Computed values

Calculations on La₅RuGa₂ in Pbam, orthorhombic with r2SCAN meta-GGA yield an Im ε_inter at ħω = 3 eV of 12 and an Im ε_inter at ħω = 5 eV of 7.0.

With r2SCAN meta-GGA, we obtain for PdZn₈ in I4/mmm, tetragonal an Im ε_inter at ħω = 3 eV of 9.4 and an Im ε_inter at ħω = 5 eV of 4.8.

With r2SCAN meta-GGA, we obtain for Y₃BiS₂ in P3̄m1, trigonal an Im ε_inter at ħω = 3 eV of 6.5 and an Im ε_inter at ħω = 5 eV of 6.3.

With r2SCAN meta-GGA, we obtain for Y₅PtIn₂ in Pbam, orthorhombic an Im ε_inter at ħω = 0.5 eV of 60, an Im ε_inter at ħω = 0.75 eV of 39, an Im ε_inter at ħω = 1 eV of 36, an Im ε_inter at ħω = 1.25 eV of 30, an Im ε_inter at ħω = 1.5 eV of 20 and an Im ε_inter at ħω = 2 eV of 16.